At the r²SCANh level, triclinic Zn12TiGe5O24 (P1, No. 1) shows a volume of 13 Å³ per atom.
According to HSE06, Ho6OsO12 (R-3) (remark: 4f levels left out) has a theoretical least direct gap of 1.36 eV.
At the an optimally tuned hybrid with spin-orbit coupling level, scheelite-type SrMoO4 shows a theoretical band gap of 6.1 eV.
According to r2SCAN, Re3Fe (I4/mmm) has an energy of formation of 0.1 eV per atom.
According to r2SCAN, the (102) surface of Co2ZnSi (P4/mmm) has a surface energy of 1.9 J/m².
According to r2SCAN, the (111) face of tetragonal Ta4VSi3 (I4/mcm, No. 140) has a surface energy of 2.6 J/m².
According to the study of a defect (r²SCAN, against HSE06's band edges), substitutional Cu on the Zn site (Cu_Zn) in orthorhombic Cd2ZnS3 (Imm2, No. 44) has a defect's formation energy in mid-gap, under the growth that favours it of 0.55 eV.
At the r²SCAN+rVV10 level, orthorhombic Nd3Se2I5 (Pnma, No. 62) shows a volume of 34 Å³ per atom.
At the r2SCAN level, triclinic La27Pt17Si (P1, No. 1) shows a largest atomic moment of 0.02 μB, a magnetisation of 0.01 T and a size of the spin polarisation at Fermi level of 1 %.
Experimentally, YMnO3 (hexagonal, P63cm) has a density of 5.14 g/cm³ (single crystal). At the r²SCAN+U level, orthorhombic YMnO3 shows a density of 5.60 g/cm³ and an energy above competing phases of 7 meV/atom.
At the HSE06 level, Ca7CdSn16O40 (Fmm2) shows a volume of 14 Å³ per atom.
According to r²SCAN+rVV10, La3AlC3 (Pmma) has a net moment of 0.0 μB per atom.